Simulation summary

DFT-PBEsol run on CoCuSi4 (R-3m) finished: cell length a = 3.845 Å, cell length c = 18.79 Å, ρ = 4.864 g/cm^3, mean nearest-neighbour (NN) spacing = 2.306 Å, closest atom–atom distance = 2.269 Å
HSE06@PBE run on GeSiO4 (C2) finished: computed smallest direct gap = 6.176 eV
PBE0@PBE run on Ca2OsH6 (Fm-3m), (111) surface, 8.3 Å film finished: computed bandgap energy = 4.46 eV
PET-MAD-S 1.6 (machine-learned potential) run on NbPS (Immm), neutral S-on-Nb antisite defect, 30-atom cell, μ_i = μ_i(pure element) finished: E_f = 4.66 eV
DFT-PBE run on Cd4S2TeSe (Pm) finished: average volume per atom = 29.4 Å³/atom
DFT-PBE run on (0001) NaMo3Se3 surface (P6_3/m), 6.8-Å-thick slab finished: electron work function = 4.23 eV
PW91 run on MoSSe, As substituting for S in a sheet, 8.33% As (remark: doubtful) finished: electron work function = 5.24 eV
GFN1-xTB (tight binding) run on diamond cubic Sn, neutral lattice vacancy, 32-atom cell, μ_i = μ_i(pure element) finished: E_f = 1.36 eV [measured: Sn (I41/amd): vacancy formation energy = 0.51 eV (single-vacancy assignment uncertain)]
HSE06@PBE run on InGaSe2 (R3m), freestanding sheet, 3 monolayers finished: computed smallest direct gap = 1.400 eV
r2SCAN+rVV10 run on MgSn5O6 (Pmm2), freestanding sheet, layer number N = 1 (remark: doubtful: it includes the strain energy of another functional's geometry) finished: ΔH_f = -1.53 eV/atom
DFT-PBE run on Mg2Zn5O7 (R3m) finished: computed largest gap near E_F = 0.988 eV, computed energy separation between the highest filled and lowest empty states = 0.988 eV
MACE-MPA-0 (machine-learned potential) run on Pb4S3Se (P4/mmm), S-site N (site 1 of 2), 1-in-12 replacement finished: substitution energy = 2.94 eV
MACE-MPA-0 (machine-learned potential) run on (100) LaCo2B2 surface (I4/mmm), 7.1-Å-thick slab finished: surface energy per unit area = 1.89 J m⁻²
vdW-DF-C09 run on Hf5GeN8 (R-3m) (remark: doubtful: it includes the strain energy of another functional's geometry) finished: energy of mixing ΔE_mix (reference states: Ge3N4 and Hf3N4, both in space group Fd-3m) = 98.03 meV atom⁻¹
DFT-r2SCAN run on TaNbAl6 (C2/m) finished: ΔH_f = -0.43 eV/atom
DFT-PBE run on GeSi5N8 (Pm) finished: cell length a = 7.721 Å, cell length b = 2.956 Å, cell length c = 7.745 Å
HSE03 run on (110) TiS2 surface (I-42d), 5.7-Å-thick slab finished: E_vac − E_VBM = 6.86 eV
PBE+D3(BJ) run on WSSe (P-6m2), neutral S self-interstitial, supercell of 24 atoms finished: displacement d_max of the most displaced host atom = 1.468 Å
DFT-PBEsol run on K2TaNbO6 (R3m) finished: average volume per atom = 12.7 Å³/atom
MACE-MPA-0 (machine-learned potential) run on (11-20) TiAl surface (P-6m2), 5.7-Å-thick slab finished: surface energy per unit area = 1.54 J m⁻²
PBE+D3(BJ) run on Mg2SO (P4/mmm) finished: energy of mixing ΔE_mix (reference states: MgO and MgS, both in space group Fm-3m) = 370.8 meV atom⁻¹
PBE+D3(BJ) run on WMo2ReS8 (Pm), sheet, 2 layers finished: electron work function = 4.26 eV
DFT-PBEsol run on (10-10) ScInGa2O6 surface (P-3m1), 11.5-Å-thick slab finished: mean nearest-neighbour (NN) spacing = 1.961 Å, height difference between the highest and lowest nuclei in the film = 10.90 Å, closest atom–atom distance = 1.817 Å
rSCAN run on NbWMoSi6 (Fmm2), neutral Si vacancy (next to 3 Mo, 1 Nb, 5 Si and 1 W), 27-atom cell finished: DOS within ~0.4 eV of E_F = 0.354 states/eV per atom
HSE06@PBE run on NaNCO (R3m), (11-20) surface, 3.5 Å film finished: electron affinity χ = 1.35 eV
DFT-r2SCAN run on Ti2Ru2IrRhAl2 (I4mm), Ir-site Ni, 1-in-4 replacement finished: substitution energy = 1.32 eV
DFT-PBEsol run on Ta2CuAl (Pmmm) finished: bulk modulus = 182 GPa
r2SCAN+D3(BJ) run on Pt2SeSTe2 (P3m1) finished: computed bandgap energy = 0.00 eV
PET-OMAD-S (machine-learned potential) run on TiN, N-site As, 1-in-16 replacement finished: substitution energy = 5.57 eV
PBE0@PBE run on Al2O3 (R-3) finished: computed bandgap energy = 8.47 eV [measured: Al2O3 (sapphire, R-3c): band gap = 9.0 eV (300 K)]
DFT-r2SCAN run on KMgSb (P63mc), (10-10) surface, 8.3 Å film finished: electron affinity χ = 1.50 eV
DFT (LDA) run on (001) beta-Ga2O3 surface (C2/m), 11.2-Å-thick slab finished: mean nearest-neighbour (NN) spacing = 1.829 Å, height difference between the highest and lowest nuclei in the film = 10.27 Å, closest atom–atom distance = 1.775 Å